DFT results

formula	space group	case	functional	remark	result
WScMg2S5O	P1	-	PET-OMAD-S (machine-learned potential)	-	B0 86 GPa
Ru2Mo3Cr	R-3m	biaxially strained by +1.2% in the (11-20) plane	HSE06	without LO-TO splitting	highest phonon wavenumber at q = 0 (without LO–TO splitting) 387 cm-1